Calculated properties

| Crystal | Space group | Functional | Result | lab value |
|---|---|---|---|---|
| Cu2MnIn | Fm-3m | r²SCAN | a 6.177 Å | a = 6.21 Å (L2_1 Heusler) |
| beryllium | P6_3/mmc | r2SCAN0 | a 2.264 Å; cell length c 3.554 Å | a = 2.285, c = 3.583 Å (hcp) |